Simulation summary

rev-vdW-DF2//r2SCAN+rVV10 predicts that the reaction [C2H3O2]* + Hf(NEtMe)4 → NEtMe* + [C2H3O2]Hf(NEtMe)3 (Hf(NEtMe)4 = tetrakis(ethylmethylamido)hafnium) at a full inhibitor layer of acetic acid (bound by AcOH + OH* → C2H3O2* + H2O; 3.4 per nm²), less one molecule per cell, on amorphous SiO2 with 4.1 OH per nm² (1.45 nm² cell) (remark: not checked against measurements; from a constrained structure, not a true saddle; one patch of a glass that a learned potential made; the slab has a lower form) has a ΔE‡ relative to the separated reactants of -0.13 eV and an activation energy E_a referenced to the adsorbed state of 0.67 eV.